Computed values

At the HSE06 hybrid DFT level, a Si dangling bond (backed by three C) with added SH near the interface of nitrided SiO2 on the polar faces of 4H-SiC (0.7 Å into the 4H-SiC from interface 1, the Si face, (0001), of 4H-SiC against nitrided SiO2) (remark: one site in one model; its depth differs with its charge) shows a net spin moment, q = 0 of 0.00 Bohr magnetons.